Calculated properties

At the DFT (PBEsol) level, a neutral O vacancy (site 1 of 2) in Li2TaO3 in C2/m (36-atom cell, from the pure elements) shows an energy of formation of 6.14 eV.

According to hybrid DFT (HSE06), a neutral La monovacancy (next to 16 Al) in La2AuAl7 in #99 (40-atom simulation cell, with respect to the elemental phases) (remark: doubtful: it includes the strain energy of another functional's geometry) has an energy of formation of 3.82 eV.